Computed values

1. Ba5N4 [Cmce]: r²SCAN density 6.059 g cm⁻³, mean nearest-neighbour distance 2.436 angstrom, a 14.55 angstrom, b 6.948 angstrom, c lattice constant 8.056 angstrom, average first-shell bond length around the N site 2.688 angstrom
2. rhodium, +1.2% uniaxial strain along [111]: revTPSS density of states within about 0.2 eV of the Fermi energy 1.293 states/eV per atom, average Fermi velocity 6.128 10⁵ m/s, elastic strain energy 3.212 meV/atom, uniaxial stress (tension positive) 6.194 GPa
3. β-PbO [Pbcm], +3.6% biaxial strain in the (100) plane, other dimensions held: rev-vdW-DF2 electron effective mass m* 0.37 mₑ
4. MnPd2Pt9 [P4/mmm], on the lattice of MnCo2Pt9: r²SCAN isotropic aggregate V_S 2.083 km/s, Debye temperature Θ_D from the average sound velocity 285.6 K